Formula & Space group & System & Theory & Remark & Result \\
\hline
Be4S3O & Amm2 & - & HSE06 & - & maximum zone-centre phonon frequency ω_max of the modelled cell 720.0 cm⁻¹ \\
magnesium manganese oxide MgMn₂O₃ & #12 & - & rigid-ion Morse (force field) & doubtful & maximum zone-centre phonon frequency ω_max of the modelled cell 639.1 cm⁻¹ \\
Sb₂S₃ & #2 & - & PET-OMat-S+D3(BJ) (machine-learned potential) & - & maximum zone-centre phonon frequency ω_max of the modelled cell 336.0 cm⁻¹ \\
niobium cobalt nickel silicide NbCoNiSi₂ & #22 & - & HISS & doubtful & maximum zone-centre phonon frequency ω_max of the modelled cell 562.1 cm⁻¹; mixing enthalpy with respect to I4/mmm NbNi₂Si₂ and I4/mmm NbCo₂Si₂ -79.96 meV per atom \\
In2AlGaTe4 & Cm & - & PBEsol & - & maximum zone-centre phonon frequency ω_max of the modelled cell 327.9 cm⁻¹ \\
beryllium zinc telluride BeZn₃Te₄ & #215 & - & PBEsol & - & maximum zone-centre phonon frequency ω_max of the modelled cell 431.6 cm⁻¹; mixing enthalpy with respect to F-43m ZnTe and F-43m BeTe 11.31 meV per atom \\
WC-type ZrSe & - & - & r2SCAN & - & maximum zone-centre phonon frequency ω_max of the modelled cell 246.6 cm⁻¹ \\
calcium titanium tin oxide CaTiSnO₅ & #15 & - & rigid-ion Morse (force field) & - & maximum zone-centre phonon frequency ω_max of the modelled cell 859.2 cm⁻¹ \\
yttrium indium gallium selenide Y₂InGaSe & #8 & - & PET-OMAD-S (machine-learned potential) & - & maximum zone-centre phonon frequency ω_max of the modelled cell 239.2 cm⁻¹; mixing enthalpy with respect to R-3m Y₂Ga₂Se and R-3m Y₂In₂Se 14.01 meV per atom \\
GdSiO & C2/m & -2% uniaxial strain along [11-20] & MACE-MPA-0 (machine-learned potential) & - & maximum zone-centre phonon frequency ω_max of the modelled cell 481.4 cm⁻¹; energy relative to the unstrained structure 3.615 meV per atom; uniaxial stress (tension positive) -3.269 GPa \\
PbSn3Te3Se & Amm2 & - & MACE-MPA-0 (machine-learned potential) & doubtful: the cells may differ in a second way, such as a distortion that only some of them made, so their differences needn't come from the stated change & maximum zone-centre phonon frequency ω_max of the modelled cell 121.7 cm⁻¹ \\
rock-salt ZrO & Fm-3m & - & MACE-MPA-0 (machine-learned potential) & - & maximum zone-centre phonon frequency ω_max of the modelled cell 367.1 cm⁻¹ \\